Formula; Symmetry; System; Functional; Result
SiSe2; Pa-3; -; MGGAC; density of states within about 0.4 eV of the Fermi level 0.236 states/eV per atom
AsH4Br; P4/nmm; -; HSE06+D3; calculated smallest direct gap 5.036 eV
Hf4Mn; Ibam; +1% biaxial strain in the (001) plane; PBEsol+DMFT; "largest lasting moment of a d shell in the paramagnet 0.637 μB; largest instantaneous moment of a d shell 2.069 μB; mass enhancement of the quasiparticles 1.242"
C2N2Te; Cmce; -; HSE06+D3; mean electron effective mass 1.26 electron masses
ZrSnS3Te; P3m1; -; DFT (LDA); volume 23 Å³ per atom
MgCu2GeS2Te2; C2; -; hybrid DFT (HSE06); calculated band gap 1.4 eV
MgGaScO4; R3m; -; DFT (LDA); mean electron effective mass 0.41 electron masses
Heusler AlCo2Ta; -; -; PET-OMat-S (machine-learned potential); volume 13 Å³ per atom